Computed values

* Pd(111) substrate with a pseudomorphic Pt coating: DFT (PBEsol) (remark: the same calculation in r2SCAN+rVV10 missed its lab check on wetting) film growth energy per atom for ML 1 with unstrained bulk metal as the reference (negative sign = wetting) -0.03 eV, formation energy per atom of monolayer 2 relative to the unstrained bulk metal 0.03 eV, formation energy per atom of monolayer 3 relative to the unstrained bulk metal 0.00 eV, surface energy change Δγ at 1 ML, with the film metal referenced to its bulk -0.09 J m⁻², first-monolayer subsurface energy relative to the surface overlayer, per atom (negative if burial is favoured) -0.01 eV
* Pt(110) substrate with a pseudomorphic Ta coating: r2SCAN+rVV10 (remark: this method missed its lab check on wetting; the program warned about an electronic state; the slab's magnetism may be an artefact) film growth energy per atom for ML 1 with unstrained bulk metal as the reference (negative sign = wetting) -0.93 eV, formation energy per atom of monolayer 2 relative to the unstrained bulk metal 0.42 eV, formation energy per atom of monolayer 3 relative to the unstrained bulk metal -0.05 eV, surface energy change Δγ at 1 ML, with the film metal referenced to its bulk -1.37 J m⁻², per-atom atomization energy of the first adsorbed monolayer, to free atoms and the bare substrate 9.24 eV, first-monolayer subsurface energy relative to the surface overlayer, per atom (negative if burial is favoured) -1.27 eV